Calculated properties

amorphous HfO2 with 2 Cl substituted for each O at 7.5 per nm², from the bare surface, recoil ejection of HfCl3 from the surface, 4.456 eV recoil of HfCl3 as a whole along the outward surface normal, 3 Hf-Cl bonds to the surface, Hf 1.39 Å below the highest atom, 1.19 nm² cell, 0 K, single trajectory, departing fragment = kicked atoms plus any ligands still attached, minus any atoms that broke away
functional: r2SCAN molecular dynamics
remark: a learned potential made the glass
fragment rise at 266.04 fs: 3.51 angstrom
fragment rise at 317.03 fs: 4.00 angstrom
fragment rise at 377.03 fs: 4.52 angstrom
fragment rise at 437.03 fs: 5.02 angstrom
fragment rise at 497.03 fs: 5.51 angstrom
fragment rise at 560.03 fs: 6.01 angstrom